## Hf3TiIn (Imm2), +3% uniaxial strain along [100]
DFT (LDA) results
volume per atom: 19.8 Å^3/atom

## orthorhombic Br3F (Cmc2_1, orthorhombic), 4 GPa
rVV10 results
lowest zone-centre optic mode frequency (negative when imaginary): 12.61 1/cm